First-principles data

formula & space group & functional & result \\
\hline
hexagonal gadolinium protactinium antimonide (GdPa$_{2}$Sb$_{3}$) & P6$_{3}$/mmc & DFT (PBE) & magnetic moment per atom 0.8 Bohr magnetons per atom \\
tetragonal cobalt chromium sulfide (CoCr$_{5}$S$_{8}$) & I$\bar{4}$m2 & r2SCAN meta-GGA & largest local moment 3.17 Bohr magnetons; saturation magnetisation μ_0M_s 0.61 T; magnetic energy difference ΔE = E$_{other}$ − E$_{FM}$ (lowest-energy other order) -46.8 meV per magnetic atom \\